Simulation summary

Within r2SCAN on r2SCAN+rVV10 geometries, intact adsorbed HNMe2 on amorphous Si₃N₄ (F: 4.3 nm⁻², NH: 4.3 nm⁻²) (coverage 0.86 per nm²) (remark: one small patch, and a learned potential made the glass; the surface is metastable, as it has a lower form) is found to have an adsorption-induced vacuum level shift ΔE_vac (relative to the surface without adsorbate) of -0.76 eV.